Simulation summary

non-crystalline InGaZnO4, Ga atom (bonded to 4 O; 2.60 Å from the defect) at interstitial H (charge +1; as a hydroxyl; nearest metals Ga at 2.4 Å, Ga at 2.6 Å, In at 2.7 Å, In at 2.8 Å and In at 2.8 Å) by HSE06 on r2SCAN geometries (remark: such values missed their lab check; a learned potential made the glass) => ⁷¹Ga QCC (C_Q) -9.2 MHz
α-cristobalite SiO2(101) with 4.9 Q³ silanols/nm², Hf atom (in Cl3H3HfO4Ta; bonded to 2 O and 3 Cl, and to O of the surface) of the adsorbed product of the step Ta-O-H* + HfCl4 → Ta-O-HfCl3* + HCl (earlier: TaCl5 binds at O-H and loses Cl as HCl, then H2O replaces the grafted group's Cl with OH, releasing HCl (four times)), coverage 0.61 per nm² by HSE06 ΔSCF on r2SCAN+rVV10 geometries (remark: not checked against measurements; the product may have lower forms; less sure for a transition metal in a compound) => Hf 4f7/2 binding energy shift relative to Hf bonded to 4 Cl in gas-phase HfCl4 -1.36 eV